Relaxed structures from a DFT study of the aqueous cleavage of the Zr-N bond of Zr(OH)3-NHZr(OH)3 (a cluster model of the oxidised surface of a nitride of Zr) by HF with H3O⁺; 3 further explicit waters, its parts already together

They can include metastable forms and fragments. Learned potentials proposed many of the starting structures.

An intermediate (1 F, 17 H, 1 N, 10 O and 2 Zr atoms, charge +1, singlet), relaxed in B3LYP-D4 in a continuum of water:
31
pbc="F F F"
O -2.431 -0.81 -0.307
Zr -0.985 0.658 -1.296
O 0.032 -1.084 -1.636
O -2.576 1.836 -1.449
N -0.398 1.044 0.824
Zr 1.5 0.304 1.885
O 0.481 -1.081 2.938
O 3.411 0.033 2.314
O 1.742 -1.297 0.278
F 1.257 1.844 3.125
O 0.557 1.905 -1.774
O 2.283 1.6 0.174
O -1.357 -2.441 1.458
O -1.621 0.192 -3.484
H -3.23 -0.439 0.1
H -1.026 -0.289 -4.083
H -3.46 1.775 -1.835
H -0.365 2.065 0.925
H 0.829 -1.65 3.64
H 4.315 0.152 1.997
H 1.774 -2.206 0.616
H -0.311 -1.915 -1.991
H -1.155 0.742 1.447
H 0.428 2.849 -1.948
H 1.086 -1.296 -0.497
H -0.677 -1.961 2.002
H 3.19 1.462 -0.137
H -0.869 -3.149 1.011
H -2.037 -1.456 0.36
H -2.088 0.852 -4.021
H 1.701 1.758 -0.635

The products' complex (1 F, 17 H, 1 N, 10 O and 2 Zr atoms, charge +1, singlet), relaxed in B3LYP-D4 in a continuum of water:
31
pbc="F F F"
O 3.765 -0.764 -0.76
Zr 2.21 -0.64 0.484
O 0.83 -1.932 -0.32
O 1.471 0.921 -0.965
N 3.219 1.253 1.534
Zr -2.546 0.505 -0.784
O -1.193 -1.087 -1.678
O -1.915 -0.359 0.983
O -0.953 1.761 -1.049
F -3.29 0.426 -2.649
O 2.886 -1.75 1.94
O -3.776 1.847 -0.07
O -4.138 -1.208 -0.621
O 0.491 0.235 1.643
H 3.933 -0.291 -1.586
H 0.602 -2.761 0.125
H 1.86 0.997 -1.849
H 2.922 1.395 2.504
H -0.385 -1.432 -1.165
H 3.032 2.13 1.04
H -1.024 2.707 -0.861
H -0.472 -0.005 1.384
H 4.237 1.145 1.559
H -2.062 -1.286 1.219
H 0.514 1.271 -1.009
H -0.967 -1.083 -2.62
H -4.381 2.547 0.194
H -4.441 -1.647 -1.433
H -4.032 -1.908 0.043
H 0.471 1.144 1.977
H 3.133 -2.13 2.79

The reactants' complex (1 F, 17 H, 1 N, 10 O and 2 Zr atoms, charge +1, singlet), relaxed in B3LYP-D4 in a continuum of water:
31
pbc="F F F"
O -0.894 -2.005 0.472
Zr -1.699 -0.852 -1.315
O -2.714 0.232 -2.618
O -3.006 -0.207 0.297
N -0.349 0.916 -0.758
Zr 1.487 0.785 0.508
O 1.098 -0.883 1.629
O 2.253 -0.198 -1.122
O 3.456 0.598 1.739
F -2.074 0.486 2.401
O 0.236 -1.27 -2.332
O 0.091 1.679 2.057
O 2.186 2.634 0.326
O -2.254 -2.635 -1.985
H -0.692 -2.937 0.298
H -2.973 1.16 -2.694
H -3.7 0.429 0.063
H -0.05 1.305 -1.66
H 1.117 -0.948 2.594
H 2.845 0.24 -1.753
H 3.789 -0.272 2.012
H -0.111 -1.62 0.996
H -0.992 1.612 -0.367
H 1.094 -0.905 -1.919
H 0.407 -2.172 -2.643
H -0.107 2.625 1.974
H -0.798 1.201 2.227
H -2.6 0.091 1.245
H 2.586 3.282 0.92
H 4.231 1.141 1.522
H -1.864 -3.51 -2.115
